When the band of the bend of CH bonded to two C and Hf (mixed with the C-C stretch of CH bonded to two C and Hf; the 3rd highest in wavenumber of 5 such; 2 modes per cell) at the reacting site before the step O-Hf(C5H5)(OH)2* + H2O → O-Hf(OH)3* + CpH (earlier: HfCp(NMe2)3 binds at O-H and loses NMe2 as HNMe2, then H2O replaces the grafted group's NMe2 with OH, releasing HNMe2 (twice)) on α-cristobalite SiO2(101) with 4.9 single silanols per nm² (1.6 nm² cell) is calculated with PBEsol (remark: not checked against measurements), the infrared intensity (per cell, field normal to the surface) is 5.5 km/mol.